Compound; Symmetry; Functional; Remark; Result
CrPdSe₃; P3̄; r2SCAN+rVV10; -; "highest magnetic moment on any atom 2.90 Bohr magnetons; μ0M 0.00 T; modulus of the electron spin polarization P(EF) 0.00 %; energy advantage of parallel spin alignment over the best alternative arrangement -9 meV per magnetic atom"
AuFeS₄Sr₂; Cmcm; r2SCAN meta-GGA; -; "highest magnetic moment on any atom 3.65 Bohr magnetons; μ0M 0.00 T; energy advantage of parallel spin alignment over the best alternative arrangement -37 meV per magnetic atom"
O₆V₂Zr; C2/c; r2SCAN+U; the magnetic order is undecided; "highest magnetic moment on any atom 0.77 Bohr magnetons; μ0M 0.25 T; energy advantage of parallel spin alignment over the best alternative arrangement 1 meV per magnetic atom"
Mn₂RuSn; I4̄m2; r2SCAN meta-GGA; -; "highest magnetic moment on any atom 3.80 Bohr magnetons; μ0M 0.00 T; modulus of the electron spin polarization P(EF) 76 %; energy advantage of parallel spin alignment over the best alternative arrangement -162 meV per magnetic atom"
bixbyite O₃Ti₂; -; r2SCAN+U; -; "highest magnetic moment on any atom 0.73 Bohr magnetons; μ0M 0.42 T; energy advantage of parallel spin alignment over the best alternative arrangement 4 meV per magnetic atom"
TcCCl7; P-1; r2SCAN+rVV10; -; "highest magnetic moment on any atom 1.85 Bohr magnetons; μ0M 0.00 T; energy advantage of parallel spin alignment over the best alternative arrangement -3 meV per magnetic atom"
Mg3V4(PO4)6; P-1; r2SCAN+U; -; "highest magnetic moment on any atom 1.51 Bohr magnetons; μ0M 0.00 T; energy advantage of parallel spin alignment over the best alternative arrangement -10 meV per magnetic atom"
Ca3Co3Fe2O12; I41/acd; r2SCAN+U; -; "highest magnetic moment on any atom 3.67 Bohr magnetons; μ0M 0.15 T; energy advantage of parallel spin alignment over the best alternative arrangement -28 meV per magnetic atom"